First-principles data

According to r2SCAN on r2SCAN+rVV10 geometries, a surface O atom (bonded to Si, and to Hf of the adsorbate; 0.4 Å below the adsorbate-free surface's top heavy atom) beside the adsorbed product of the step O-Hf(NEtMe)3* + O3 → O-Hf(NEtMe)2(NMeCHMe-OOOH)* (earlier: Hf(NEtMe)4 binds at O-H and loses NEtMe as HNEtMe) on α-cristobalite SiO2(101) surface with 4.9 single silanol groups per nm² (adsorption density 0.61 nm⁻²) (remark: the product may have lower forms) has a Bader atomic charge q(O) in the electronic ground state of -1.49 e and a final-state Bader charge of O, including the core-hole charge of -0.85 e.